DFT results

HfWCSi [No. 160]
functional: SevenNet-l3i5 (machine-learned potential)
compression modulus: 191 GPa

BaPt2Ge [P63/mmc]
functional: SevenNet-l3i5 (machine-learned potential)
compression modulus: 87 GPa

SrAg6Si2 [No. 123], same cell size and shape as CaAg6Si2
functional: PET-OMAD-S (machine-learned potential)
compression modulus: 104 GPa

Ru2CoPt4Cu [No. 123]
functional: PBEsol
compression modulus: 268 GPa

Hf6N6TeS2 [No. 162]
functional: PET-MAD-S 1.6 (machine-learned potential)
compression modulus: 160 GPa

BiInCl6 [R-3]
functional: r²SCAN
compression modulus: 26 GPa

Al7AsSb6 [No. 119]
functional: r²SCAN
compression modulus: 58 GPa

Ti2Ir2Co2CdGa [No. 115], same cell size and shape as Ti2Ir2Co2ZnGa
functional: PBEsol
compression modulus: 269 GPa